Calculated properties

Within DFT-PBEsol, Hf1 Mg3 N6 Ti2 (space group C2/m) is found to have a softest optical mode frequency at q = 0 (negative if unstable) of 62.74 cm-1.